Simulation summary

Sn incorporated on the In sublattice in rhombohedral In2O3 (1 in every 16 substituted) was studied in optB86b-vdW (remark: doubtful: it includes the strain energy of another functional's geometry), where its substitutional energy equals 0.11 eV.
Sb incorporated on the Cd sublattice in CdZn3S3Se in R3m (1 in every 4 substituted) was studied in SevenNet-l3i5 (machine-learned potential), where its substitutional energy equals 1.79 eV.
Within optB86b-vdW, As at a substitutional site in diamond-cubic Ge (1 in every 32 substituted) (remark: doubtful: it includes the strain energy of another functional's geometry) is found to have a substitutional energy of 0.54 eV.
Within PBE+D4, Se substituting for Sb (next to 1 Ga and 3 In) in InGaSb2 in Cm (under +2% of biaxial strain in the (11-20) plane ({110} on the underlying cubic axes), 1 in 18) (remark: doubtful: it includes the strain energy of another functional's geometry) is found to have a substitutional energy of -0.41 eV.
Within PET-MAD-S 1.6 (machine-learned potential), Na incorporated on the Ca sublattice in CaCu5 in P6/mmm (1 in every 6 substituted) is found to have a substitutional energy of 1.20 eV.
N substituting for S in 1T-HfS2 in P-3m1 (1 in 18) was studied in r²SCAN+rVV10, where its substitutional energy equals 1.81 eV.
Within PET-OMat-S (machine-learned potential), As substituting for Se (next to 3 Mo) in SnMoSe4 in P-6m2 (1 in 16) (remark: doubtful: it includes the strain energy of another functional's geometry) is found to have a substitutional energy of 1.23 eV.
Ti incorporated on the Zr sublattice in HfSnZr2O6S2 in Fmm2 (1 in every 4 substituted) was studied in MACE-MPA-0 (machine-learned potential), where its substitutional energy equals 1.04 eV.
S incorporated on the Se sublattice (site 1 of 2) in Cd3Se2Te in P21 (1 in every 8 substituted) was studied in LAK (remark: doubtful: it includes the strain energy of another functional's geometry), where its substitutional energy equals -0.14 eV.
In incorporated on the Cd sublattice in α-CdSO4 (1 in every 4 substituted) was studied in PBE+D3 (remark: doubtful: it includes the strain energy of another functional's geometry), where its substitutional energy equals 0.66 eV.
Within DFT (PBE), Ag incorporated on the Sr sublattice in SrCu2O2 in Fddd (1 in every 6 substituted) is found to have a substitutional energy of 5.10 eV.
Au substituting for Cu in Cu in Fm-3m (1 in 27) was studied in PET-OMat-S (machine-learned potential), where its substitutional energy equals -0.03 eV.